r²SCAN-D4//PBE0-D3(BJ) run on gas-phase reaction Fe(vtms)(CO)4 → Fe(vtms)(CO)3 + CO, vtms: vinyltrimethylsilane (remark: this method missed its lab check; a ground state's spin is unsure) finished: bond dissociation enthalpy at 298 K = 148.1 kJ/mol
ωB97M-V//PBE0-D3(BJ) run on the gas-phase reaction W(O)Et4 → W(O)Et3 + Et finished: bond dissociation enthalpy at 298 K = 172.2 kJ/mol, Gibbs energy of reaction at 298 K and 1 bar = 103 kJ/mol, Gibbs energy of reaction at 500 K and 1 bar = 58 kJ/mol, Gibbs energy of reaction at 700 K and 1 bar = 13 kJ/mol
CCSD(T)//PBE0-D3(BJ) run on gas-phase reaction SnMeF3 → SnF3 + Me finished: bond dissociation enthalpy at 298 K = 306.4 kJ/mol
ωB97M-V//PBE0-D3(BJ) run on the gas-phase reaction Ti(iPr)4 → Ti(iPr)3 + iPr finished: bond dissociation enthalpy at 298 K = 231.3 kJ/mol, Gibbs energy of reaction at 298 K and 1 bar = 174 kJ/mol, Gibbs energy of reaction at 500 K and 1 bar = 134 kJ/mol, Gibbs energy of reaction at 700 K and 1 bar = 94 kJ/mol
ωB97M(2)//PBE0-D3(BJ) run on gas-phase reaction AlHCl2 → AlCl2 + H (remark: not checked against measurements) finished: bond dissociation enthalpy at 298 K = 351.6 kJ/mol
CCSD(T)//PBE0-D3(BJ) run on gas-phase reaction Zr(OH)4 → Zr(OH)3 + OH (remark: not checked against measurements) finished: bond dissociation enthalpy at 298 K = 517.1 kJ/mol
CCSD(T)//PBE0-D3(BJ) run on the gas-phase reaction RhCl(PF3)2 → Rh(PF3)2 + Cl (remark: not checked against measurements) finished: bond dissociation enthalpy at 298 K = 364.5 kJ/mol
CCSD(T)//PBE0-D3(BJ) run on gas-phase reaction Y(vinyl)3 → Y(vinyl)2 + vinyl (remark: not checked against measurements) finished: bond dissociation enthalpy at 298 K = 345.4 kJ/mol
ωB97M(2)//PBE0-D3(BJ) run on gas-phase reaction MoOCl3 → MoCl3 + O (remark: not checked against measurements) finished: bond dissociation enthalpy at 298 K = 612.1 kJ/mol
r²SCAN-D4//PBE0-D3(BJ) run on the gas-phase reaction Ge(C5Me5)2 → Ge(C5Me5) + C5Me5 (remark: not checked against measurements) finished: bond dissociation enthalpy at 298 K = 220.6 kJ/mol
CCSD(T)//PBE0-D3(BJ) run on the gas-phase reaction BCl2(OH) → BCl(OH) + Cl (remark: not checked against measurements) finished: bond dissociation enthalpy at 298 K = 495.1 kJ/mol
r²SCAN-D4//PBE0-D3(BJ) run on gas-phase reaction WCl5(OEt) → WCl5 + OEt (remark: not checked against measurements; spin-orbit coupling is treated only roughly) finished: bond dissociation enthalpy at 298 K = 282.3 kJ/mol
ωB97M(2)//PBE0-D3(BJ) run on gas-phase reaction BiH2Et → BiH2 + Et (remark: not checked against measurements) finished: bond dissociation enthalpy at 298 K = 196.8 kJ/mol
ωB97M(2)//PBE0-D3(BJ) run on the gas-phase reaction HfCp2(OiPr)2 → HfCp2(OiPr) + OiPr (remark: not checked against measurements) finished: bond dissociation enthalpy at 298 K = 434.6 kJ/mol
r²SCAN-D4//PBE0-D3(BJ) run on the gas-phase reaction SnMe3(SiH3) → SnMe3 + SiH3 finished: bond dissociation enthalpy at 298 K = 259.5 kJ/mol
ωB97M(2)//PBE0-D3(BJ) run on gas-phase reaction ZnCl(NHiPr) → ZnCl + NHiPr (remark: not checked against measurements) finished: bond dissociation enthalpy at 298 K = 325.3 kJ/mol